First-principles data

1. SnGe2C (R3m), +2% biaxial strain in the (0001) plane: PET-OMAD-S (machine-learned potential) ΔE vs. the undeformed cell 9.401 meV/atom, mean in-plane normal stress in the tension-positive convention 3.812 GPa
2. Ga2AlNP2 (I-4m2), -1.2% biaxial strain in the (001) plane: PET-OMAD-S (machine-learned potential) ΔE vs. the undeformed cell 2.040 meV/atom, mean in-plane normal stress in the tension-positive convention -1.683 GPa
3. trigonal Al2InN3 (P3m1, no. 156), +2% strain along [0001], no Poisson relaxation: r2SCAN meta-GGA ΔE vs. the undeformed cell 5.787 meV/atom, uniaxial stress (+ tensile, − compressive) 7.864 GPa
4. trigonal CF2N2Sr2 (P-3m1, no. 164), [1-100] axis strained uniaxially by -1%: WC ΔE vs. the undeformed cell 0.389 meV/atom, uniaxial stress (+ tensile, − compressive) -0.697 GPa
5. Zr5TiSn2 (I4/mmm), +3% shear strain between [001] and [110]: PET-OMat-S (machine-learned potential) ΔE vs. the undeformed cell 3.583 meV/atom, shear stress component 1.735 GPa
6. Mg2Si (Fm-3m), +3% shear strain between [001] and [110]: r2SCAN meta-GGA ΔE vs. the undeformed cell 3.023 meV/atom, shear stress component 1.530 GPa
7. chalcopyrite ZnGeAs2 (I-42d), +2.4% biaxial strain in the (110) plane: DFT (PBEsol) ΔE vs. the undeformed cell 11.13 meV/atom, mean in-plane normal stress in the tension-positive convention 3.217 GPa
8. orthorhombic BrH4ILi2O2 (Pmm2, no. 25), [001] axis strained uniaxially by +0.5%: DFT (PBEsol) ΔE vs. the undeformed cell 0.018 meV/atom, uniaxial stress (+ tensile, − compressive) 0.174 GPa
9. scheelite-type O4SiZr, (001) plane strained biaxially by +1.6%: rigid-ion Morse (force field) ΔE vs. the undeformed cell 9.316 meV/atom, mean in-plane normal stress in the tension-positive convention 9.104 GPa
10. tetragonal Pt2Si2TiZr (P-4m2, no. 115), (100) plane strained biaxially by -0.8%: r²SCAN+D3(BJ) ΔE vs. the undeformed cell 2.235 meV/atom, mean in-plane normal stress in the tension-positive convention -2.563 GPa
11. cubic KO3Ta (Pm-3m, no. 221), [111] axis strained uniaxially by -1%: rev-vdW-DF2 ΔE vs. the undeformed cell 1.078 meV/atom, uniaxial stress (+ tensile, − compressive) -2.721 GPa
12. monoclinic Cd2MgSSeTe (Cm, no. 8), (001) plane strained biaxially by +2%: vdW-DF2 ΔE vs. the undeformed cell 3.571 meV/atom, mean in-plane normal stress in the tension-positive convention 0.959 GPa
13. rhombohedral Al2B3N5 (R3m, no. 160), (0001) plane strained biaxially by -0.75%: PET-MAD-S 1.6 (machine-learned potential) ΔE vs. the undeformed cell 1.852 meV/atom, mean in-plane normal stress in the tension-positive convention -5.262 GPa
14. trigonal AlAs6In5 (P3m1, no. 156), [1-100] axis strained uniaxially by -2.25%: N12 ΔE vs. the undeformed cell 3.270 meV/atom, uniaxial stress (+ tensile, − compressive) -1.731 GPa
15. cubic HfK2O6Te (Fm-3m, no. 225), +2.4% strain along [001], no Poisson relaxation: r²SCAN-L ΔE vs. the undeformed cell 7.382 meV/atom, uniaxial stress (+ tensile, − compressive) 7.904 GPa
16. cubic AlSb (F-43m, no. 216), +2% strain along [110], no Poisson relaxation: DFT (PBEsol) ΔE vs. the undeformed cell 3.433 meV/atom, uniaxial stress (+ tensile, − compressive) 1.871 GPa